LAK ΔSCF on r2SCAN geometries predicts that an In atom (with a share of the trapped electrons; neighbours O at 2.20, 2.21, 2.23 and 2.34 Å; nearest metal Ga at 2.82 Å; 4.95 Å from the defect) at an O vacancy holding one H (charge -1; as H on metal; the missing O was bonded to 2 In, 1 Ga and 1 Zn; nearest metals Zn at 2.0 Å, In at 2.2 Å, In at 2.3 Å, Ga at 2.5 Å and Ga at 3.3 Å) in amorphous In-Ga-Zn-O (In:Ga:Zn = 4:1:1) (remark: not checked against measurements; a learned potential made the glass; it may ionize in a larger cell; metals trap two of the electrons, and in HSE06 such forms are almost never as stable as charge +1; without the cell's charged background, about 0.2 eV higher per unit of positive charge) has a ΔE_B(In 3d) with respect to the pristine-film In average of -0.31 eV.
DFT-r2SCAN gives interstitial Pd at the perfect screw dislocation in Si (Fd-3m, No. 227) (Burgers vector 1/2⟨110⟩, line along ⟨110⟩, core structure: glide set, reconstructed with a double period, one defect per 15.4 Å of line) a shortest bond length of Pd at the dislocation core in the 0 charge state of 2.36 Å, a Loewdin partial charge of the palladium atom at the dislocation core, for overall defect charge 0 of 0.34 e, a separation between the most favourable binding site and the centre of the dislocation core in charge state 0 of 0.8 Å and an excess Voronoi cell volume in the defect-free core at its preferred segregation site (charge state 0) of 4.7 %.
LAK on r2SCAN geometries gives an O atom (neighbours Zn at 1.98 Å (which has 5 O), Zn at 1.99 Å (5 O), In at 2.09 Å (6 O), In at 2.40 Å (5 O); 2.6 Å from the defect) at an O vacancy holding one H (charge -1; as H on metal; the missing O was bonded to 1 In and 2 Ga; nearest metals Ga at 1.7 Å, Ga at 1.8 Å, In at 2.4 Å, Zn at 2.8 Å and Zn at 3.2 Å) in amorphous InGaZnO4 (remark: such values missed their lab check; a learned potential made the glass; metals trap two of the electrons, and in HSE06 such forms are almost never as stable as charge +1) an oxygen-17 quadrupolar coupling C_Q of 2.19 MHz and an asymmetry η_Q of the quadrupole coupling tensor of 0.76.
DFT-r2SCAN predicts that polar orthorhombic (Pca21) HfO2 with Gd on 12.5% of the cation sites and F on 6.25% of the anion sites (stress-free, one quasi-random Hf28Gd4O60F4 cell, uniform polarization reversal with oxygen crossing the cation planes, through Pbcm) (remark: the same calculation in r2SCAN+rVV10 missed its lab check; real films switch at far lower fields) has an ideal coercive field from the steepest point of the switching energy profile, forward of 17.4 MV/cm and an intrinsic coercive field for backward switching, from the steepest slope of the energy path of 16.9 MV/cm.
DD-PBE0 predicts that interstitial O in amorphous In-Zn oxide (In:Zn = 5:1) (at a site where it rests at charge 0 as a peroxide ion, with O bonded to In at 2.19 Å, In at 2.20 Å, In at 2.64 Å, and O bonded to In at 2.13 Å, In at 2.29 Å) (remark: a learned potential made the glass; not checked against measurements, and a related check on crystals missed; a single hole may be bound too weakly; one site in one model; includes a lasting rearrangement of the glass; a lower form of another sort isn't counted) has a (0/−) CTL below the CBM of 0.38 eV.
r2SCAN molecular dynamics gives the recoil ejection of HfF from the surface of a-HfO2 carrying 6.7 OH nm⁻², 6.7 nm⁻² of which were then replaced by F (kick along the outward normal to the group HfF as a whole with ligands that it shared with its neighbours, which has 4 Hf-O, 2 Hf-F and 1 F-Hf bonds to the surface and whose Hf lies 3.49 Å below the highest atom, 1.19 nm² cell at 0 K, one trajectory after a recoil of 25.7 eV, the departing fragment being the kicked atoms with any ligands that hung on them, less any that have broken away) (remark: a learned potential made the glass) an E_⊥ of the departing fragment at 237.01 fs of 3.17 eV, an E_⊥ of the departing fragment at 269.33 fs of 2.16 eV and an E_⊥ of the departing fragment at 302.95 fs of 1.84 eV.
DD-PBE0 on HSE06 geometries gives interstitial Ni in α-Al2O3 (R-3c) (charge -1, spin 1/2, about C1 symmetry, nucleus: Al with 5 O at 1.83 to 2.07 Å and 1 Ni at 2.28 Å, 2.28 Å from the atom with the most spin) (remark: this charge is never the stable one) a ²⁷Al quadrupolar coupling constant of -11.8 MHz and an integrated spin magnetization in the atom's Voronoi volume of 0.133 electrons.
DFT-r2SCAN predicts that an O vacancy holding one H (charge 0; as H on metal; the missing O was bonded to 2 In and 1 Ga; nearest metals Ga at 2.1 Å, In at 2.4 Å, In at 2.8 Å, In at 3.2 Å and In at 3.5 Å) in amorphous In-Ga-Zn-O (In:Ga:Zn = 10:1:1) (remark: not checked against measurements; a learned potential made the glass; it may ionize in a larger cell; this form is never the stable one in HSE06) has a root-mean-square width of the entire electron spin resonance spectrum arising from indium, gallium and hydrogen hyperfine interactions of 618.1 mT, a square root of the second central moment of the full EPR spectrum due to In, Ga and H hyperfine interactions without the nucleus contributing most of 30.2 mT and a spin participation ratio (as a fraction of a cell of about 180 atoms) of 0.033.
r2SCAN on HSE06 geometries gives a titanium–silicon defect pair (Ti_Si–Si_N) in β-Si3N4 (P6_3/m, No. 176) (charge +3, spin 1, on the N site with 3 Si at a mean 1.74 Å, about Cs symmetry, nucleus: Si with 4 N at 1.70 to 1.79 Å, 3.13 Å from the atom with the most spin, mean of 2 alike) (remark: the isotropic part lacks core polarization) an isotropic part of the ²⁹Si hyperfine tensor of -2.36 MHz and a ²⁹Si anisotropic hyperfine parameter b (with A∥ = a + 2b) of -0.44 MHz.
HSE06 on r2SCAN geometries predicts that a Zn atom (bonded to 4 O; 3.92 Å from the defect) at an O vacancy (charge 0; the missing O was bonded to 2 In and 1 Zn; nearest metals Zn at 1.6 Å, In at 1.7 Å, In at 1.8 Å, In at 3.3 Å and Zn at 3.6 Å) in amorphous In-Zn oxide (In:Zn = 1:2) (remark: such values missed their lab check; a learned potential made the glass) has a ⁶⁷Zn NMR quadrupolar coupling parameter C_Q of 16.6 MHz.
ωB97M-V/SMD//B3LYP-D4 gives the solution-phase Si-Si bond oxidation of Si(OH)3-SiH(SiH3)2 (Si cluster model, oxidizer: H2O2, solvent: water) (3 further explicit waters, etchant at 1 mol/L, multistep oxidation) (remark: this method missed its lab check; the change with temperature is unreliable) a largest free energy barrier at 80 °C measured from the reactants or any preceding minimum of 115.0 kJ/mol and a decadic logarithm of the Eyring–Polanyi rate per bond in s⁻¹ at 80 °C with etchant at 1 mol dm⁻³ of -4.1.
DFT-r2SCAN gives an In atom (with a share of the trapped electrons; neighbours O at 2.16, 2.17, 2.21, 2.22 and 2.28 Å; nearest metal In at 2.92 Å; 4.47 Å from the defect) at interstitial H (charge -1; as a hydroxyl; nearest metals Ga at 2.3 Å, Ga at 2.5 Å, In at 2.6 Å, In at 3.1 Å and In at 3.2 Å) in amorphous In-Ga-Zn-O (In:Ga:Zn = 3:2:1) (remark: not checked against measurements; a learned potential made the glass; metals trap two of the electrons, and in HSE06 such forms are almost never as stable as charge +1; includes a lasting rearrangement of the glass; without the cell's charged background, about 0.2 eV higher per unit of positive charge; with the core hole its sign may differ) an In 1s binding energy shift in the initial-state approximation, relative to the In mean in the pristine film of 0.04 eV and an initial-state contribution to the In 1s binding energy shift, referenced to the same atom with no defect present of -0.08 eV.
ωB97M-V//ωB97X-D3(BJ) gives the gas-phase protolysis Cu(P(CH3)3)(acac) + N2H4 → Cu(P(CH3)3)(NH2NH) + Hacac (Hacac: acetylacetone (enol), acac: acetylacetonate) (remark: this method missed its lab check on transition metals' reaction enthalpies) an enthalpy change from reactants to products at 298 K of 116.6 kJ/mol, a reaction Gibbs free energy (T = 100 °C, p = 1 bar) of 106.4 kJ/mol, a reaction Gibbs free energy (T = 200 °C, p = 1 bar) of 103.6 kJ/mol, a reaction Gibbs free energy (T = 300 °C, p = 1 bar) of 100.9 kJ/mol and a reaction Gibbs free energy (T = 400 °C, p = 1 bar) of 98.1 kJ/mol.
DFT-HSE06 predicts that a carbon–boron defect pair (C_i–B_C) in cubic diamond (C) (charge 0, spin 1/2, about Cs symmetry, nucleus: B with 5 C at 1.54 to 1.89 Å, part of the defect, 1.54 Å from the atom with the most spin) (remark: in a test radical the isotropic part was over 25% off the all-electron value) has a smallest-magnitude ¹¹B A-tensor principal component of -12.2 MHz, an intermediate-magnitude principal value of the ¹¹B hyperfine tensor of -16.8 MHz, a ¹¹B hyperfine tensor eigenvalue of largest magnitude of -20.5 MHz and a core spin-polarisation contribution to the ¹¹B Fermi contact term of 0.36 MHz.
ωB97M-V/SMD//B3LYP-D4 gives the second transition state in the aqueous oxidation of the Si-As bond of SiH2(OH)-AsH2 (a cluster model of arsenic-doped silicon) by H2O2 with HF (3 further explicit waters, etchant at 1 mol/L, its parts already together, multistep oxidation; at this point: As-O forms, Si-As breaks, O-O breaks and 2 H transfers) a bond order (Wiberg) of the Si–As linkage to the departing fragment of 0.68, an IAO net charge q(Si) of the central atom of 1.08 e and a partial charge on the leaving arsenic from intrinsic atomic orbital analysis of -0.23 e.
DFT-r2SCAN gives a zirconium–sulfur defect pair (Zr_Al–S_N) in AlN (in its lowest form at each charge) (remark: not checked against measurements) a (+/0) CTL above the VBM of 3.80 eV, a pressure coefficient of ε(+1/0) − E_V of 4 meV/GPa and a rate of change with pressure of E_C − E_T for the (+1/0) level of 38 meV/GPa.